Calculated properties

Q: What does r²SCAN+rVV10 give for PtRhS4 in C2/m?
A: The mean interband ε″ (800–2500 nm) is 15.

Q: What does r²SCAN give for intermetallic ScZr2Pd2 in P4/mbm?
A: The shear modulus G is 34.8 GPa, the Young modulus is 95.6 GPa, the lateral contraction ratio ν is 0.37, the ρ is 7.38 g cm⁻³, the K is 126 GPa and the elastic anisotropy index Aᵁ is 0.67.